{"compound": "eskolaite (chromic oxide)", "method": "r2SCAN+U", "enthalpy of formation [eV atom⁻¹]": -2.38, "expt.": "formation enthalpy = -2.3624 eV/atom (298 K)"}
{"compound": "orthorhombic Nb2LaSrO3N3 (100) surface", "space_group": "Pmc2_1", "method": "DFT-r2SCAN", "surface formation energy [J m-2]": 1.15}
{"compound": "Zr4O7(O2)", "space_group": "P1", "system": "(11-1) surface", "method": "DFT-r2SCAN", "surface formation energy [J m-2]": 0.82}
{"compound": "rhombohedral Bi6Ba5O18", "space_group": "R3m", "method": "DFT-r2SCAN", "absolute reflectance anisotropy between polarizations at 633 nm [points]": 8, "imaginary part of the interband dielectric function averaged over 800–2500 nm": 5.2, "volume-normalized absorption cross-section of a small spherical particle in water, averaged over λ = 700–1350 nm [μm² per μm³]": 18.2, "volume-normalized absorption cross-section of a small spherical particle in water, averaged over λ = 400–700 nm [μm² per μm³]": 8.1}
{"compound": "hexagonal WTiC2", "space_group": "P6_3/mmc", "method": "DFT-PBEsol", "crystallographic density Dx [g/cm³]": 10.68, "energy relative to competing phases [meV per atom]": 7, "DOS(EF) [per eV per atom]": 0.10}
{"compound": "trigonal SnMg11As8", "space_group": "P-3m1", "method": "r2SCAN+rVV10", "magnetization M [μB/atom]": 0.00}
{"compound": "trigonal ScAgS2", "space_group": "P3m1", "method": "G0W0 with spin-orbit coupling", "calculated band gap [eV]": 2.86}
{"compound": "hexagonal Ta4ZrN6 (11-20) surface", "space_group": "P6_322", "method": "DFT-r2SCAN", "workfunction [eV]": 3.71}
{"compound": "Ti2RhIr3Zn2", "space_group": "Pn-3m", "method": "DFT-r2SCAN", "volume per atom [Å³ per atom]": 14.0}
{"compound": "orthorhombic ZrSr2O4 (001) surface", "space_group": "Pbca", "method": "DFT-r2SCAN", "E_vac − E_VBM [eV]": 4.33}
{"compound": "Sr2BiO", "space_group": "P4/nmm", "method": "DFT-r2SCAN", "maximum local magnetic moment [μ_B]": 0.42, "saturation magnetization [T]": 0.00, "Fermi-level spin polarization magnitude [%]": 0.00, "lowest energy among non-FM spin configurations, referenced to FM [meV per magnetic atom]": -6}
{"compound": "trigonal MgBa2F6", "space_group": "P-3m1", "method": "r2SCAN0", "static k value": 11.3}